Simulation summary

At the DFT (r2SCAN) level, the (0001) surface of LiS2Tb (R-3m) (remark: may be polar) shows a surface energy per unit area of 1.29 J/m^2.

According to DFT (r2SCAN), the (30-1) surface of ordered MgSiSb0.5P1.5 (C2) has a surface energy per unit area of 0.74 J/m^2.

According to r2SCAN+rVV10, the (114) surface of Pd7InGa2 (I4/mmm) has a surface energy per unit area of 1.55 J/m^2.

At the DFT (r2SCAN) level, the (30-31) surface of CaCu5-type Ni5Y shows a surface energy per unit area of 2.12 J/m^2.

According to DFT (r2SCAN), the (110) surface of BiFeLi4O12Te2 (P1) (remark: may be polar) has a surface energy per unit area of 1.01 J/m^2.

At the DFT (r2SCAN) level, the (131) surface of Mg3V2O8 (Cmce) shows a surface energy per unit area of 0.96 J/m^2.

At the DFT (r2SCAN) level, the (321) surface of Ta5Ga3 (I4/mcm) shows a surface energy per unit area of 2.54 J/m^2.

At the DFT (r2SCAN) level, the (10-10) surface of Ba3CdO9Ta2 (P-3m1) shows a surface energy per unit area of 1.08 J/m^2.

At the DFT (r2SCAN) level, the (20-21) surface of dhcp Pr shows a surface energy per unit area of 0.89 J/m^2.

According to DFT (r2SCAN), the (110) surface of Ag2CdS4Si (Pc) has a surface energy per unit area of 0.30 J/m^2.

According to DFT (PBEsol), the (012) surface of ordered SiTe0.5Se0.5 (Pm) has a surface energy per unit area of 0.22 J/m^2.

According to DFT (r2SCAN), the (001) surface of Na2Sn3O7 (Pnma) has a surface energy per unit area of 0.74 J/m^2.

At the DFT (r2SCAN) level, the (321) surface of GaNi3Sc4 (Im-3m) (NM calculation) shows a surface energy per unit area of 1.48 J/m^2.

According to DFT (r2SCAN), the (21-3) surface of Ge4Hf3Sc2 (P21/c) has a surface energy per unit area of 1.66 J/m^2.

At the DFT (r2SCAN) level, the (015) surface of B2HfTa (Amm2) shows a surface energy per unit area of 3.15 J/m^2.

At the DFT (r2SCAN) level, the (100) surface of beta-O3PbTe shows a surface energy per unit area of 0.25 J/m^2.